First-principles data

- unsupported 6-cation-layer (010) slab cleaved from ferroelectric o-ZrO2 (Pca21), polar axis c, with 2 NH3 taken up on each face per 27 Å² cell: one-shot HSE06 on r2SCAN+rVV10 orbitals and geometries (remark: not checked against measurements; the lowest empty level may be a vacuum state; sensitive to the arrangement of H; the k-mesh can miss a band edge) electron affinity averaged over both surfaces 0.57 eV, calculated energy band gap (counting any surface states) 4.78 eV